Computed values

According to vdW-DF2, MoO₂Cl₂ on W(110) with one threefold-hollow O per two surface W atoms in a (2×1) arrangement (associative (non-dissociative) adsorption at 0.88 nm⁻²) (remark: partly dissociated, with a bond stretched by over 18%; at best metastable, as a reacted form is lower in r2SCAN+rVV10) has a min. d(O–W), adsorbate O to surface W of 2.11 Å.